First-principles data

Crystal, Symmetry, Case, Method, Remark, Result
Ga2S3, R-3c, on the lattice of In2S3, PBEsol, doubtful, density of states within about 0.2 eV of the Fermi energy 0.026 states/eV per atom
AlB2-type ScB2, "P6/mmm, No. 191", -, r²SCAN, -, "density of states within about 0.2 eV of the Fermi energy 0.281 states/eV per atom; mean carrier speed at the Fermi energy 6.309 10⁵ m/s; free-carrier plasma energy averaged over all directions 5.578 eV; intraband plasma frequency ω_p (E ∥ ab) 5.699 eV; ħω_p,c 5.328 eV; product of resistivity and electron mean free path, averaged over directions 10.59 10⁻¹⁶ Ω m²"
Ti2CuIn, I4/mmm, -, PBE, -, density of states within about 0.2 eV of the Fermi energy 1.243 states/eV per atom; mean carrier speed at the Fermi energy 3.384 10⁵ m/s
hcp La, -, -, revTPSS, -, density of states within about 0.2 eV of the Fermi energy 1.860 states/eV per atom
tetragonal zirconium vanadium carbide ZrVC2, "P4/mmm, No. 123", -, r²SCAN, -, density of states within about 0.2 eV of the Fermi energy 0.468 states/eV per atom; mean carrier speed at the Fermi energy 4.179 10⁵ m/s
tetragonal Mo-Co-Cu compound MoCoCu2, "P4mm, No. 99", -, PBE, -, density of states within about 0.2 eV of the Fermi energy 0.732 states/eV per atom; mean carrier speed at the Fermi energy 3.178 10⁵ m/s
cubic Y-Pt compound YPt2, "Fd-3m, No. 227", -, r²SCAN, -, "density of states within about 0.2 eV of the Fermi energy 0.516 states/eV per atom; free-carrier plasma energy averaged over all directions 3.705 eV; product of resistivity and electron mean free path, averaged over directions 17.98 10⁻¹⁶ Ω m²"
cubic lanthanum boride LaB6, "Pm-3m, No. 221", -, r2SCAN+rVV10, -, density of states within about 0.2 eV of the Fermi energy 0.121 states/eV per atom
AlB2-type TaB2, "P6/mmm, No. 191", 9 GPa, r²SCAN, -, density of states within about 0.2 eV of the Fermi energy 0.308 states/eV per atom; mean carrier speed at the Fermi energy 9.274 10⁵ m/s
cubic Ti-Os compound TiOs, "Pm-3m, No. 221", in the HfOs lattice, PBEsol, -, density of states within about 0.2 eV of the Fermi energy 0.196 states/eV per atom; mean carrier speed at the Fermi energy 6.294 10⁵ m/s
NiAs-type IrSn, P63/mmc, +1.6% biaxial strain in the (0001) plane, PBE, -, density of states within about 0.2 eV of the Fermi energy 0.474 states/eV per atom; mean carrier speed at the Fermi energy 6.719 10⁵ m/s; elastic strain energy 6.706 meV per atom; average in-plane stress (σ_xx + σ_yy)/2 (tensile > 0) 3.487 GPa
cubic Pd, "Fm-3m, No. 225", -, SCAN, -, density of states within about 0.2 eV of the Fermi energy 2.022 states/eV per atom; mean carrier speed at the Fermi energy 2.993 10⁵ m/s